We ran MACE-MPA-0 (machine-learned potential) on Sr6AlFeO2 [Fm-3m] (-1.5% uniaxial strain along [111]) and found that its ΔE vs. the undeformed cell is 1.492 meV per atom and its uniaxial stress (tension positive) is -1.128 GPa.